First-principles data

Crystal, Space group, Theory, Result
NiPtGeSi, "Pmn21, no. 31", PET-OMat-S (machine-learned potential), lowest optical phonon at the zone centre (negative if imaginary) 67.60 cm⁻¹
SnGeBi4Se8, Cm, PET-OMAD-S+D3(BJ) (machine-learned potential), lowest optical phonon at the zone centre (negative if imaginary) 38.38 cm⁻¹
scandium indium oxide ScInO3, "R3c, no. 161", MACE-MPA-0+D3(BJ) (machine-learned potential), lowest optical phonon at the zone centre (negative if imaginary) 139.8 cm⁻¹
ordered CsCl0.5Br0.5, "R-3m, no. 166", DFT-PBE, lowest optical phonon at the zone centre (negative if imaginary) 41.85 cm⁻¹; mean electronic relative permittivity 2.440
titanium niobium nitride TiNbN2, "P-6m2, no. 187", SevenNet-0 (machine-learned potential), lowest optical phonon at the zone centre (negative if imaginary) 164.9 cm⁻¹
zirconium nickel silicide ZrNiSi2, "Pmn21, no. 31", PET-OMat-S (machine-learned potential), lowest optical phonon at the zone centre (negative if imaginary) 105.4 cm⁻¹
iron gallium nitride Fe2GaN, "P21, no. 4", PET-OMat-S (machine-learned potential), lowest optical phonon at the zone centre (negative if imaginary) 79.65 cm⁻¹
Ti2N2O, "Cmc21, no. 36", DFT-PBEsol, lowest optical phonon at the zone centre (negative if imaginary) 106.6 cm⁻¹; mean electronic relative permittivity 6.024; long-wavelength refractive index (mean over directions) 2.454